First-principles data

* non-crystalline Ga2O3, Ga atom (bonded to 5 O at 1.91 to 1.99 Å), defect-free, melt-quenched sample 2: r2SCAN with semicore states (remark: such values missed their lab check; a learned potential made the glass) ⁷¹Ga quadrupole coupling constant (C_Q) 17.6 MHz
* non-crystalline InGaZnO4, Ga atom (bonded to 5 O; 3.82 Å from the defect) at an O vacancy (charge 0; the missing O was bonded to 3 In and 1 Zn; nearest metals Zn at 1.6 Å, In at 1.6 Å, In at 2.3 Å, In at 2.5 Å and Ga at 3.6 Å): LAK on r2SCAN geometries (remark: such values missed their lab check; a learned potential made the glass; the sign means little, as η is near 1) ⁷¹Ga quadrupole coupling constant (C_Q) 13.7 MHz
* amorphous Ga-Zn oxide (Ga:Zn = 2:1), Ga atom (with a share of the trapped electrons; neighbours O at 1.90, 1.95 and 1.95 Å; nearest metal Ga at 2.50 Å; 1.09 Å from the defect) at an O vacancy holding one H (charge -1; as H on metal; the missing O was bonded to 2 Ga and 2 Zn; nearest metals Ga at 1.1 Å, Ga at 1.7 Å, Zn at 2.5 Å, Ga at 3.2 Å and Zn at 3.4 Å): r2SCAN meta-GGA (remark: such values missed their lab check; a learned potential made the glass; metals trap two of the electrons, and in HSE06 such forms are almost never as stable as charge +1; includes a lasting rearrangement of the glass) ⁷¹Ga quadrupole coupling constant (C_Q) -25.9 MHz, EFG asymmetry parameter η 0.63
* non-crystalline In-Ga oxide of metal composition In:Ga = 1:5, Ga atom (neighbours O at 1.91, 1.93, 2.00 and 2.10 Å; H at 1.57 Å; nearest metal Ga at 3.09 Å; 1.57 Å from the defect) at an O vacancy holding one H (charge -1; as H on metal; the missing O was bonded to 1 In and 2 Ga; nearest metals Ga at 1.9 Å, In at 2.0 Å, Ga at 2.4 Å, Ga at 3.4 Å and Ga at 3.6 Å): LAK on r2SCAN geometries (remark: such values missed their lab check; a learned potential made the glass; metals trap two of the electrons, and in HSE06 such forms are almost never as stable as charge +1; the sign means little, as η is near 1) ⁷¹Ga quadrupole coupling constant (C_Q) -20.2 MHz, EFG asymmetry parameter η 0.93